| Crystal | Space group | Method | Result |
|---|---|---|---|
| Cs4Nb4Mo3O14 | P-6 | HSE06 | computed minimum direct energy gap 2.14 eV |
| bismuth tungsten oxide (Bi₂WO₆) | C2, no. 5 | HSE06 | computed minimum direct energy gap 3.90 eV; computed E_gap with SO coupling 3.37 eV |
| NbS₂Se₂ | C2/m, no. 12 | HSE06 | computed minimum direct energy gap 1.70 eV |
| MgAl2SiC3 | Pmmn | r2SCAN | computed minimum direct energy gap 2.39 eV |